Computed values

tetragonal La₂NiO₄ (I4/mmm) was studied in LDA+U (remark: not the ground state), where its net magnetic moment equals 0.3 μB/atom.
orthorhombic Sr₂InBi₅ (Cmmm) was studied in BLYP, where its formation energy equals -0.4 eV/atom.
triclinic C₈H₆N₂O₂S₄ (P1̄) (at 3 GPa) was studied in HSE06+D3, where its calculated band gap equals 1.6 eV.
orthorhombic B₇N₃P₃As (Imm2) was studied in PET-OMAD-S+D3(BJ) (machine-learned potential), where its volume equals 9 Å³/atom.
monoclinic Ta₂Pd₃Au₄ (C2/m) was studied in PET-MAD-S 1.6 (machine-learned potential), where its bulk modulus equals 177 GPa.
Within LDA, tetragonal RhIn₃ (P4₂/mnm) (at 4 GPa) is found to have a density of states within about 0.4 eV of the Fermi level of 0.309 states/eV per atom.
Experiment gives unstrained NbTe2 (phase not stated) a band gap of 0 eV (metallic, no gap). 1T-NbTe2 (P-3m1) (-2.4% uniaxial strain along [11-20]) was studied in HISS, where its calculated band gap equals 0.0 eV.
monoclinic Ti₅Co₂ (C2/c) (-2% uniaxial deformation along [010]) was studied in HSE12s (remark: doubtful: the average over energy may be far from the value at the Fermi level itself, and can even change the other way), where its density of states within about 0.4 eV of the Fermi level equals 0.496 states/eV per atom.
monoclinic SrLaFeSnO₆ (Pc) was studied in HSE06 (remark: not the ground state), where its formation energy equals -2.5 eV/atom.
Within SG4, monoclinic Cr₃FeCo₄ (P2/m) (remark: doubtful: it includes the strain energy of another functional's geometry) is found to have an energy relative to the Fmm2 order of 6.483 meV/atom.
Within LDA, rhombohedral Lu₂CS (R3̄m) (lattice fixed to that of Y₂CS) is found to have a density of states within about 0.2 eV of the Fermi level of 0.042 states/eV per atom.
orthorhombic ordered Zn₀.₇₅Hg₀.₂₅Se (Pmm2) (Pm site ordering) was studied in Stillinger-Weber (force field), where its energy relative to the Pmm2 order equals 0.000 meV/atom.